DFT results

## α-aluminium oxide, Ir_Al, charge -3, spin 1/2, about C1 symmetry, nucleus: Al with 6 O at 1.89 to 2.08 Å, 2.56 Å from the atom with the most spin
PBEsol on HSE06 geometries results
remark: this charge is never the stable one
quadrupole coupling constant CQ(²⁷Al): 3.81 MHz
Voronoi spin population of the atom: 0.033 electrons

## aluminum nitride (AlN), C_N–O_N complex, charge -1, spin 1/2, about Cs symmetry, nucleus: Al with 4 N at 1.87 to 1.90 Å, 3.13 Å from the atom with the most spin, mean of 2 alike
r²SCAN on HSE06 geometries results
remark: this charge is never the stable one
quadrupole coupling constant CQ(²⁷Al): 1.87 MHz
Voronoi spin population of the atom: 0.010 electrons